Task: estimate the PET-OMat-S (machine-learned potential) result for Mn4Al3GaGe4 (I4mm).
Answer: bulk elastic modulus 118 GPa

Task: estimate the PET-OMat-S (machine-learned potential) result for LaCo2In2B (P4/mmm).
Answer: bulk elastic modulus 100 GPa

Task: estimate the PBEsol result for CoTe2 (Pnnm).
Answer: bulk elastic modulus 102 GPa

Task: estimate the PET-OMAD-S (machine-learned potential) result for TiSiC2 (P3m1).
Answer: bulk elastic modulus 180 GPa

Q: What does PBEsol give for CuIn3P2Se2 (P-4m2)?
A: The bulk elastic modulus is 64 GPa.

Task: estimate the MACE-MPA-0 (machine-learned potential) result for Zr3Cu2AuGa3Sn3 (P-1).
Answer: bulk elastic modulus 104 GPa

Task: estimate the SOGGA result for YSc2InN4 (P4/mmm).
Answer: bulk elastic modulus 191 GPa

Q: What does SevenNet-0+D3(BJ) (machine-learned potential) give for BiSbSTeSe (Cm)?
A: The bulk elastic modulus is 37 GPa.

Q: What does HSE06 give for Zr2NbMo5 (C2/m)?
A: The bulk elastic modulus is 205 GPa.

Task: estimate the PET-MAD-S 1.6 (machine-learned potential) result for Ag2LaPtGa (I4mm).
Answer: bulk elastic modulus 94 GPa

Task: estimate the HSE06 result for YTl2InCl6 (R3).
Answer: bulk elastic modulus 14 GPa

Q: What does MACE-MPA-0 (machine-learned potential) give for La2LuNi2 (Cmmm)?
A: The bulk elastic modulus is 54 GPa.

Q: What does AFQMC give for cubic CaGeO3 perovskite (Pm-3m)?
A: The bulk elastic modulus is 208 GPa.
Measurements on CaGeO3 (perovskite, Pnma) find a bulk modulus of 198 GPa.

Q: What does PET-OMat-S (machine-learned potential) give for Cd2HgMgSSe3 (Pm)?
A: The bulk elastic modulus is 46 GPa.

Q: What does PBEsol give for NaAlS2 (C2)?
A: The bulk elastic modulus is 14 GPa.

Q: What does PET-OMat-S (machine-learned potential) give for HfZn2Si (P4/mmm)?
A: The bulk elastic modulus is 100 GPa.

Q: What does MACE-MPA-0 (machine-learned potential) give for Pb3Sn2CdTe6 (C2/m)?
A: The bulk elastic modulus is 38 GPa.

Task: estimate the PET-MAD-S 1.6 (machine-learned potential) result for Rb2LuScS4 (P-3m1).
Answer: bulk elastic modulus 50 GPa

Q: What does PBEsol give for Ti4Cr (I4/m)?
A: The bulk elastic modulus is 126 GPa.

Task: estimate the PBEsol result for TaRhCu2 (I4/mmm).
Answer: bulk elastic modulus 223 GPa

Task: estimate the PBEsol result for Hf2TiRu3Fe3Pb3 (Imm2).
Answer: bulk elastic modulus 195 GPa

Q: What does MACE-MPA-0 (machine-learned potential) give for V2WO8 (Cm)?
A: The bulk elastic modulus is 89 GPa.

Q: What does PET-OMAD-S (machine-learned potential) give for BaPdZn3 (I4mm)?
A: The bulk elastic modulus is 55 GPa.

Q: What does PET-OMAD-S (machine-learned potential) give for Ti2TaPb (P4/mmm)?
A: The bulk elastic modulus is 111 GPa.

Q: What does PBEsol give for TiTaCo2Ge2 (P4mm)?
A: The bulk elastic modulus is 198 GPa.

Task: estimate the HSE06 result for BaCa2Zn (P4/mmm).
Answer: bulk elastic modulus 16 GPa

Q: What does PET-MAD-S 1.6 (machine-learned potential) give for NaBa2TlI6 (R3)?
A: The bulk elastic modulus is 13 GPa.

Task: estimate the PBEsol result for ScAlPAs (P3m1).
Answer: bulk elastic modulus 68 GPa

Q: What does r2SCAN give for Mg2AsN3 (Cmc21)?
A: The bulk elastic modulus is 144 GPa.

Task: estimate the r2SCAN result for GaAlP2 (Pmm2).
Answer: bulk elastic modulus 89 GPa

Q: What does r2SCAN give for Sr3Ca2ZnN3Cl3 (Cm)?
A: The bulk elastic modulus is 57 GPa.

Task: estimate the PBEsol result for In2AlGaSe4 (I-42m).
Answer: bulk elastic modulus 34 GPa